Computed values

r²SCAN predicts that cleavage through a sheet of interstitial H in the (111) plane of Rh (Fm-3m) (5.33 H per nm² or 1 per 3 primitive cells of the plane, neutral cell, cut between atomic planes 2.19 Å apart) (remark: r2SCAN probably overstates the clean faces' magnetism) has an unrelaxed cleavage energy at full separation of 3.970 J/m^2. optB86b-vdW on r2SCAN geometries gives Rhᵢ migration in zirconium disilicide (#63) (cell edges c, a, b in order of increasing length) (remark: not checked against measurements) a migration energy along [100] of 3.02 eV, a barrier to migration parallel to the (010) plane of 3.05 eV, an upper bound on the barrier to 3D long-range migration, E_m of 5.30 eV and a dissolution energy of Rh at the rate-limiting saddle point (reference: bulk rhodium) of 1.96 eV.